Calculated properties

r2SCAN gives YPdPtAl in P-3m1 a reflectance dip wavelength of 490 nm and a reflectivity at the bottom of the spectral dip of 37 %. r2SCAN predicts that ScHf2Rh4Zn in R-3m has a reflectance dip wavelength of 450 nm and a reflectivity at the bottom of the spectral dip of 37 %. r2SCAN gives LiMgPdSn-type MnFeCoSi a reflectance dip wavelength of 540 nm and a reflectivity at the bottom of the spectral dip of 44 %. r2SCAN predicts that Hf2TiRh in P4/mmm has a reflectance dip wavelength of 420 nm and a reflectivity at the bottom of the spectral dip of 37 %.